DFT results

## antiparallel bilayer of HfS2 on ZrS2 with its upper layer shifted 1/6 of the cell's long diagonal from AbC CbA stacking, sites lettered from the bottom, anions in capitals, strained to a common lattice, AbC AcB is at 1/3
r2SCAN+rVV10 results
remark: not checked against measurements
E_tot − E_tot(AbC AcB stacking): 37.81 meV per unit cell
interlayer gap Δz between the interfacial atomic planes: 3.354 angstrom
electrostatic potential offset between vacuum plateaus (top minus bottom): 33.2 mV

## intermediate structure of antiparallel bilayer HfS2 halfway between its AbC-AcB and AbC-BaC states, in-plane lattice strained +4% along both axes, site letters run upward, cations lowercase and anions uppercase
HSE06-D3(BJ) on r2SCAN+rVV10 geometries results
remark: not checked against measurements; sensitive to the layer spacing, which this method didn't relax
E_tot − E_tot(AbC AcB stacking): 19.68 meV per unit cell

## antiparallel bilayer of PtSe2 on HfSe2 in AbC CbA stacking, bottom-up stacking notation, uppercase anions, strained into a commensurate 1×1 cell
LDA results
remark: not checked against measurements
E_tot − E_tot(AbC AcB stacking): 85.98 meV per unit cell
interlayer gap Δz between the interfacial atomic planes: 3.551 angstrom
electrostatic potential offset between vacuum plateaus (top minus bottom): 190.8 mV

## intermediate structure of antiparallel bilayer ZrSe2 halfway between its AbC-AcB and AbC-BaC states, in-plane lattice strained -4% along both axes, site letters run upward, cations lowercase and anions uppercase
LDA results
remark: not checked against measurements; rough, as the gap is nearly or fully closed
E_tot − E_tot(AbC AcB stacking): 11.39 meV per unit cell
interlayer gap Δz between the interfacial atomic planes: 2.969 angstrom

## AbC CbA-stacked bilayer PtS2 with antiparallel layer orientation, in-plane lattice strained +2% along both axes, site letters run upward, cations lowercase and anions uppercase
optB86b-vdW results
remark: not checked against measurements; sensitive to the choice of valence shells
E_tot − E_tot(AbC AcB stacking): 120.84 meV per unit cell
interlayer gap Δz between the interfacial atomic planes: 3.639 angstrom

## HfSe2 on ZrSe2 (antiparallel heterobilayer, AbC BaC stacking), bottom-up stacking notation, uppercase anions, strained into a commensurate 1×1 cell
r2SCAN+rVV10 results
remark: not checked against measurements
E_tot − E_tot(AbC AcB stacking): 2.21 meV per unit cell
interlayer gap Δz between the interfacial atomic planes: 3.188 angstrom
electrostatic potential offset between vacuum plateaus (top minus bottom): -37.1 mV
interlayer shear mode (SM) frequency for rigid layers: 12.2 cm-1
rigid-layer LBM frequency: 28.5 cm-1
sheet density of electrons donated by the lower layer to the upper layer: 0.80 ×10¹² cm⁻²

## antiparallel bilayer of HfSe2 with its upper layer shifted 1/6 of the cell's long diagonal from AbC CbA stacking, sites lettered from the bottom, anions in capitals, AbC AcB is at 1/3
r2SCAN+rVV10 results
remark: not checked against measurements
E_tot − E_tot(AbC AcB stacking): 41.11 meV per unit cell
interlayer gap Δz between the interfacial atomic planes: 3.500 angstrom
electrostatic potential offset between vacuum plateaus (top minus bottom): 13.1 mV

## antiparallel bilayer of SnSe2 on HfSe2 with its upper layer shifted 5/6 of the cell's long diagonal from AbC CbA stacking, sites lettered from the bottom, anions in capitals, strained to a common lattice, AbC AcB is at 1/3
r2SCAN+rVV10 results
remark: not checked against measurements
E_tot − E_tot(AbC AcB stacking): 48.62 meV per unit cell
interlayer gap Δz between the interfacial atomic planes: 3.525 angstrom
electrostatic potential offset between vacuum plateaus (top minus bottom): 19.1 mV

## an antiparallel bilayer of PtS2 on HfS2 with its upper layer shifted 5/6 of the cell's long diagonal from AbC CbA stacking, sites lettered from the bottom, anions in capitals, strained to a common lattice, AbC AcB is at 1/3
r2SCAN+rVV10 results
remark: not checked against measurements
E_tot − E_tot(AbC AcB stacking): 51.57 meV per unit cell
interlayer gap Δz between the interfacial atomic planes: 3.380 angstrom
electrostatic potential offset between vacuum plateaus (top minus bottom): 23.8 mV

## an antiparallel bilayer of PtSe2 on SnS2 in AbC BaC stacking, sites lettered from the bottom, anions in capitals, strained to a common lattice
HSE06-D3(BJ) on r2SCAN+rVV10 geometries results
remark: not checked against measurements; sensitive to the layer spacing, which this method didn't relax
E_tot − E_tot(AbC AcB stacking): 10.07 meV per unit cell

## an antiparallel bilayer of PtSe2 in AbC CbA stacking, at +4% biaxial strain, sites lettered from the bottom, anions in capitals
optB86b-vdW results
remark: not checked against measurements; sensitive to the choice of valence shells
E_tot − E_tot(AbC AcB stacking): 167.15 meV per unit cell
interlayer gap Δz between the interfacial atomic planes: 3.693 angstrom